According to HSE, Pd2Au8InSn (space group P-1) has an electronic DOS in a window of about ±0.4 eV centered on the Fermi energy of 0.262 states/eV per atom.

According to HISS, HfZr5Rh4Cu2 (space group I4mm) (+4.5% biaxial strain in the (110) plane, other dimensions held) has an electronic DOS in a window of about ±0.4 eV centered on the Fermi energy of 0.609 states/eV per atom, an energy difference ΔE with respect to the unstrained lattice of 66.05 meV per atom and a mean in-plane stress σ∥ (positive = tensile) of 12.23 GPa.

At the TPSS level, CaMgTi4O8 (space group Amm2) shows an electronic DOS in a window of about ±0.4 eV centered on the Fermi energy of 0.427 states/eV per atom.

According to mBEEF, La3Y2LuSb3Bi3 (space group Cm) has an electronic DOS in a window of about ±0.4 eV centered on the Fermi energy of 0.138 states/eV per atom.

According to r²SCAN+D3(BJ), Ti3Te4S2 (space group P1) has an electronic DOS in a window of about ±0.4 eV centered on the Fermi energy of 0.559 states/eV per atom, a Hill shear modulus of 16.48 GPa, a polycrystalline Young's modulus (Hill) of 42.22 GPa, a highest phonon frequency at q = 0 for the cell used in the calculation of 364.3 cm⁻¹ and a Hill-averaged Poisson ratio of 0.281.

At the HSE level, SrNiRuSiGe (space group C222_1) shows an electronic DOS in a window of about ±0.4 eV centered on the Fermi energy of 0.260 states/eV per atom, a Hill shear modulus of 64.76 GPa, a polycrystalline Young's modulus (Hill) of 154.6 GPa, a highest phonon frequency at q = 0 for the cell used in the calculation of 418.1 cm⁻¹, a mixing energy relative to SrNiRuGe2 and SrNiRuSi2 in the I-4m2 structure of -3.992 meV per atom and a Hill-averaged Poisson ratio of 0.194.

At the HSE level, WC-type ZrSe shows an electronic DOS in a window of about ±0.4 eV centered on the Fermi energy of 0.097 states/eV per atom.

At the GGA-PBEsol level, ZrTi2Nb6 (space group Fmmm) (remark: doubtful: it relaxed to a cell whose proportions differ from the given one's by over 8%) shows an electronic DOS in a window of about ±0.4 eV centered on the Fermi energy of 1.505 states/eV per atom, a highest phonon frequency at q = 0 for the cell used in the calculation of 192.1 cm⁻¹ and a mixing energy relative to TiNb2 and ZrNb2 in the I4/mmm structure of 13.54 meV per atom.

At the r²SCAN+rVV10 level, CeCoGe3 (space group Fmm2) shows an electronic DOS in a window of about ±0.4 eV centered on the Fermi energy of 1.715 states/eV per atom.

At the r²SCAN level, CaCdSi (space group Cmcm) shows an electronic DOS in a window of about ±0.4 eV centered on the Fermi energy of 0.170 states/eV per atom and a highest phonon frequency at q = 0 for the cell used in the calculation of 310.7 cm⁻¹.

According to r²SCAN, MgCd5Ir4Ag2 (space group I4/mmm) has an electronic DOS in a window of about ±0.4 eV centered on the Fermi energy of 0.475 states/eV per atom, a highest phonon frequency at q = 0 for the cell used in the calculation of 292.1 cm⁻¹ and a mixing energy relative to Mg3Ir2Ag and Cd3Ir2Ag in the P4/mmm structure of -9.736 meV per atom.

At the GGA-PBEsol level, MgZn2Be3As3H3 (space group R3) shows an electronic DOS in a window of about ±0.4 eV centered on the Fermi energy of 0.139 states/eV per atom and a highest phonon frequency at q = 0 for the cell used in the calculation of 1530 cm⁻¹.

According to WC, Sr8RuIr3 (space group Pm-3m) (under uniaxial strain of +2% in the [111] direction) has an electronic DOS in a window of about ±0.4 eV centered on the Fermi energy of 0.767 states/eV per atom.

According to HSE, V3PdCu (space group Fmm2) has an electronic DOS in a window of about ±0.4 eV centered on the Fermi energy of 0.598 states/eV per atom.

At the r²SCAN+SOC level, WAlSe2S2 (space group Cmmm) shows an electronic DOS in a window of about ±0.4 eV centered on the Fermi energy of 0.531 states/eV per atom.

According to r²SCAN, Au2InSnBiSb (space group P-4m2) has an electronic DOS in a window of about ±0.4 eV centered on the Fermi energy of 0.417 states/eV per atom, a highest phonon frequency at q = 0 for the cell used in the calculation of 140.0 cm⁻¹ and a mixing energy relative to Au2InSn2Sb and Au2InBi2Sb in the P-4m2 structure of -5.280 meV per atom.